First-principles data

When a substrate-free Hf0.5Zr0.5O2 film with a thickness of 8 cation layers, cut parallel to the (101) plane of the polar Pca21 crystal (c is the polar axis, cation planes alternate between Hf and Zr, added ion pairs (H⁺ on the negative surface, OH⁻ on the positive), 3 per 1×2 cell of 74 Å²) is calculated with r2SCAN+rVV10 (remark: not checked against measurements; includes the effect of the field from its faces' net charge), the excess stress per face along the cell's 5.04 Å edge (positive if tensile) is 1.20 N/m and the magnitude of the shear excess stress per face along the cell's 5.04 Å edge is 0.63 N/m.